At the harmonic transition-state theory on r²SCAN+rVV10//rev-vdW-DF2 level, the elementary step Si3H8* → SiH3SiH2SiH2* + H* on the Si termination of tetragonal WSi2(112) at 8.0 nm⁻² Cl precoverage (1.24 nm² surface supercell) (remark: the same calculation in rev-vdW-DF2 missed its lab check on clean surfaces' barriers; the surface itself rearranges; the layer rearranges into a lower form than its reference; the layer has a lower arrangement that the search missed; counts from the reactant's rearranged layer; the top may be too high, as its layer is in a higher form than the reactant's; may include a further rebuilding of the surface) shows a log10 of the forward rate constant in s⁻¹ at 200 °C of 2.2, a log10 of the forward rate constant in s⁻¹ at 300 °C of 3.6 and a log10 of the forward rate constant in s⁻¹ at 400 °C of 4.6. At the r²SCAN+rVV10 level, the reaction O-Ga(NMe2)2* + H2O → O-Ga(NMe2)(OH)* + HNMe2 (co-reactant's ligand exchange; following O-H* + Ga(NMe2)3 → O-Ga(NMe2)2* + HNMe2; the grafted Ga is bonded to one O and one OH of the surface) on hydroxylated β-Ga2O3(010), with 5.8 terminal OH and 5.8 bridging OH per nm² (1.37 nm² cell) (remark: the saddle covers only a later part of the step) shows a lower bound on the size of the imaginary frequency along the reaction coordinate at the TS of 521 1/cm. At the r2SCAN level, monoclinic (P21/c) ZrO2 with Y on 6.25% of cation sites and Cl on 3.12% of anion sites (fully relaxed Zr30Y2O62Cl2 supercell, one special quasi-random structure) (remark: not checked against measurements) shows a smallest pseudocubic lattice constant of 5.181 Å, an intermediate-length cell edge in the pseudocubic setting of 5.302 Å and a longest pseudocubic lattice parameter of 5.306 Å. According to r2SCAN, an In atom (bonded to 6 O; 3.67 Å from the defect) at interstitial H (charge -1; as a hydroxyl; nearest metals In at 2.6 Å, In at 2.6 Å, In at 2.8 Å, In at 2.9 Å and Zn at 2.9 Å) in amorphous In-Ga-Zn oxide (In:Ga:Zn = 10:1:1) (remark: not checked against measurements; a learned potential made the glass; metals trap two of the electrons, and in HSE06 such forms are almost never as stable as charge +1; includes a lasting rearrangement of the glass; without the cell's charged background, about 0.2 eV higher per unit of positive charge; with the core hole its sign may differ) has an initial-state chemical shift of the In 1s binding energy from its mean in the defect-free film of -0.27 eV and an initial-state contribution to the In 1s binding energy shift, referenced to the same atom with no defect present of -0.20 eV. At the DLPNO-CCSD(T)/CBS//B3LYP-D4 plus ωB97M-V/SMD solvation level, the aqueous cleavage of the Ge-H bond of GeH2(SiH3)-H (a cluster model of SiGe) by F⁻ with NH4⁺ (3 further explicit waters, etchant at 1 mol/L, its parts already together, direct path with no adduct) (remark: this method missed its lab check; the change with temperature is unreliable; ωB97M-V's barriers for Ge and SiGe are far above those from measured etch rates) shows a per-bond log10 TST rate (rate in s⁻¹) for 1 M preassociated etchant at T = 80 °C of -11.5. At the transition-state theory with Eckart tunneling on r²SCAN-D4//ωB97X-D3(BJ) level, the gas-phase reaction Pt(CH3)2(cod) + N2H4 → Pt(CH3)2(NH2)2(cod) (cod: 1,5-cyclooctadiene) (remark: the same calculation in ωB97M-V missed its lab check on rates; spin-contaminated; may be far slower at low pressure) shows a log10 of the high-pressure-limit rate constant (cm³ molecule⁻¹ s⁻¹) at 100 °C of -46.5, a log10 of the high-pressure-limit rate constant (cm³ molecule⁻¹ s⁻¹) at 200 °C of -39.6, a log10 of the high-pressure-limit rate constant (cm³ molecule⁻¹ s⁻¹) at 300 °C of -35.1 and a log10 of the high-pressure-limit rate constant (cm³ molecule⁻¹ s⁻¹) at 400 °C of -31.9. According to PBE0-D3(BJ)//ωB97X-D3(BJ), the gas-phase ligand exchange Nb(CH3)3Cl2 + SiH3N(CH3)2 → Nb(N(CH3)2)(CH3)2Cl2 + SiH3CH3 (remark: not checked against measurements) has a ΔHr(T = 298 K) of -86.6 kJ/mol. According to HSE06 on r²SCAN geometries, an O atom (bonded to 3 In and 1 Zn; 2.36 Å from the defect) at an O vacancy with two H 4.3 Å away (charge 0; as two H on metals; the missing O was bonded to 4 In; the metals nearest to the vacant site are In at 2.2 Å, In at 2.7 Å, In at 2.7 Å, In at 2.9 Å and Zn at 3.0 Å) in amorphous In-Zn-O with In:Zn = 1:2 (remark: such values missed their lab check; a learned potential made the glass; includes a lasting rearrangement of the glass) has a ¹⁷O NMR quadrupolar coupling parameter C_Q of 2.70 MHz. According to PBEsol at r²SCAN's lattice, the (O_P–H_i) defect complex in InP (charge +2, Cs symmetry, local vibrational mode: the 2nd highest of 5, a bend or wag of H across its bond to O) (remark: the structure may be metastable in r2SCAN) has a harmonic wavenumber for a supercell of 64 lattice sites with single-k-point sampling of 908 1/cm. According to LDA, Sc-doped polar orthorhombic HfO2 (Pca2₁) with Sc on 6.25% of cation sites and charge-compensating vacancies on 1.56% of O sites (ε = 0% (biaxial), (111) film, Hf30Sc2O63 SQS supercell, uniform P reversal, spacer and polar layers trading places) (remark: the same calculation in r2SCAN+rVV10 missed its lab check; real films switch at far lower fields) has an intrinsic coercive field from the maximum slope of the switching path, forward of 15.7 MV/cm and an intrinsic coercive field for backward switching, from the steepest slope of the energy path of 14.3 MV/cm. At the transition-state theory on r²SCAN+rVV10 level, the reaction Ca-O + NH3 → Ca-NH2 + H-O of one molecule with one Ca-O bond in CaMgSi2O6 in non-crystalline form (scissile Ca–O bond of 2.31 Å, picked for low TS and product energy, attacked Ca bound to 6 O, leaving O bound to 1 Si and 2 Ca at angles of 108° and 132° to the bond) (remark: not checked against measurements; a learned potential made the glass; other bonds change too; the search is unsure in glasses with a metal; includes the molecule's move from another atom, where it may react more easily; the attacked bond doesn't fully break; no tunnelling or back reaction) shows a common logarithm of the rate constant in s⁻¹ at T = 400 °C, given a molecule neighboring the bond of 5.7 and a common logarithm of the rate constant in s⁻¹ at T = 900 °C, given a molecule neighboring the bond of 9.0. At the r²SCAN+rVV10 level, a neutral S atom on N's site in clean (11-20) AlN (1.07 nm² surface cell) (remark: its k-points omit Γ, so the gap may be too wide; the reference has a trapped carrier, so it depends on that one's depth) shows an energy of the highest occupied slab level, S in the top atomic layer, vacuum-referenced of -3.56 eV, a lowest unoccupied state of the slab with S in the first atomic layer, relative to E_vac of -2.49 eV, a slab HOMO level with S in the first subsurface atomic layer, relative to vacuum of -4.04 eV and an E_LUMO − E_vac of the slab with S in atomic layer 2 of -2.44 eV. According to B2GP-PLYP-D3(BJ)//ωB97X-D3(BJ), the gas-phase ion-pair formation e⁻ + NbF5(NMe3) → NbF5⁻ + NMe3⁺ + e⁻ (remark: not checked against measurements) has a 0 K thermochemical threshold energy of 7.25 eV. At the r2SCAN level, V_O defect in amorphous In-Mg oxide, In/Mg = 5/1 (mean value over the sites) (remark: a learned potential made the glass; not checked against measurements; the RPA puts such levels lower in energy; leaves out sites that trap nothing, so probably too deep for the whole film; some of its traps are shallow in r2SCAN, and may ionise in a larger cell) shows a (2+/0) transition level below the conduction band of -0.69 eV, a depth of the ε(+2/0) transition level below the CBM, after any downhill hop at each charge of -0.88 eV and an Ec − Et(+2/0), both charges kept at one site of -0.42 eV. At the HSE06 on r²SCAN geometries level, an O atom (neighbours Ga at 1.79 Å (which has 3 O), Ga at 1.92 Å (5 O), Ga at 2.02 Å (5 O); 3.16 Å from the defect) at an O vacancy with one H 2.2 Å away (charge 0; as H on metal; the missing O was bonded to 2 Ga and 1 Zn; the metals nearest to the vacant site are Ga at 1.8 Å, Ga at 2.0 Å, Zn at 2.4 Å, Ga at 3.1 Å and Ga at 3.1 Å) in amorphous Ga-Zn-O with Ga:Zn = 5:1 (remark: not checked against measurements; a learned potential made the glass; this form is never the stable one in HSE06) shows an A_iso(¹⁷O) of -32.3 MHz, a ¹⁷O hyperfine principal value (smallest in magnitude) of -15.4 MHz, a ¹⁷O HFC tensor principal value of intermediate magnitude of -16.3 MHz and a ¹⁷O hyperfine tensor eigenvalue of greatest magnitude of -65.3 MHz. At the rev-vdW-DF2 level, Mg_4 cluster on the clean MgO(100) surface (prior to any reaction with the substrate) (remark: the same calculation in r2SCAN+rVV10 missed its lab check; a larger cell may hold a lower, longer shape) shows an energy difference between heaped or upright and flat-lying structures (former minus latter) of -0.43 eV. According to RPBE//rev-vdW-DF2, the surface dissociation step CH3N* + * → CH2N* + H* on Co/Si-terminated CoSi2(110) (remark: not checked against measurements) has a reaction energy E_rxn, non-interacting separate adsorbates of 0.79 eV. According to r2SCAN, Ag interstitial in a-Al3O3N (charge state q = -1, lowest-energy site per supercell, averaged over supercells) (remark: a learned potential made the glass) has a Bader charge of Ag of -0.62 e and a total spin moment M_tot of 0.0 μB. At the optB86b-vdW on r²SCAN geometries level, La diffusion by exchange with a vacancy in Ru2Al3 (I4/mmm) (Ru-site species + V_Ru pair, chemical-potential range cut off by elemental precipitation or spontaneous vacancies, stability against other compounds not imposed) (remark: the same calculation in r2SCAN missed its lab check; diffusion in real samples may be far faster) shows an activation energy for diffusion including vacancy formation in the ruthenium-rich limit of 4.60 eV and an activation energy for diffusion including vacancy formation in the aluminum-rich limit of 2.92 eV. At the r²SCAN+rVV10 level, a single Ir adatom on monolayer 1T-ZrS2 shows a shortest adatom–S bond length at the saddle point of the hop with the lowest activation energy of 2.25 Å, an adatom height at the transition state of the easiest hop, relative to the clean surface's outermost atom of 0.00 Å, a net Bader charge at the saddle point of the lowest-energy hopping path of -0.16 e and a size of the adatom's Hirshfeld spin moment at the activated state of the easiest hop of 0.47 μB. According to r2SCAN, Rh impurity in NbN (P-6m2) (chemical-potential range limited by precipitation of the pure elements or by vacancies forming spontaneously, without other compounds as competing phases) (remark: this method missed its lab check) has an activation energy for Nb-vacancy-mediated diffusion at equilibrium under Nb-rich conditions, referenced to the most stable site of 5.55 eV and an activation energy for Nb-vacancy-mediated diffusion at equilibrium under N-rich conditions, referenced to the most stable site of 2.89 eV. According to r²SCAN+rVV10 with HSE06 band edges, the point defect W_i in ordered Mg0.75Cd0.25Te (P-43m) (ordered alloy) (remark: a lower state may be missing; spin-orbit coupling matters here, and is left out; less sure for a partly filled d or f shell; an unsure finite-size correction; the host's gap may be too narrow) has a (3+/2+) triple donor level above the valence band of 0.75 eV and a (3+/2+) triple donor level below the conduction band of 2.00 eV. At the r²SCAN ΔSCF on r²SCAN+rVV10 geometries level, a Hf atom (bonded to 4 N) of intact adsorbed Hf(NEtMe)4 on adsorbate-free Mo(110) (at a coverage of 0.65/nm²) (remark: not checked against measurements; less sure for a transition metal in a compound) shows a core-level Hf 4f7/2 binding-energy shift (relative to Hf bonded to 4 N in gaseous Hf(NEtMe)4, after adding the adsorbate-free surface's work function) of -0.17 eV, an initial-state part of the Hf 4f7/2 shift (relative to Hf bonded to 4 N in gaseous Hf(NEtMe)4, after adding the adsorbate-free surface's work function) of 2.25 eV and a final-state (screening) part of the Hf 4f7/2 shift (relative to Hf bonded to 4 N in gaseous Hf(NEtMe)4, after adding the adsorbate-free surface's work function) of -2.42 eV. At the PBEsol ΔSCF on r²SCAN geometries level, the (Hf_Si–Na_i) defect complex in low quartz (SiO2) (charge +1, atom: O with 1 Si at 1.62 Å, 1 Hf at 1.96 Å and 1 Na at 2.48 Å, 2.0 Å from the defect) (remark: such values missed their lab check) shows an O 1s core-level shift (CLS) referenced to the ideal bulk crystal of 0.18 eV.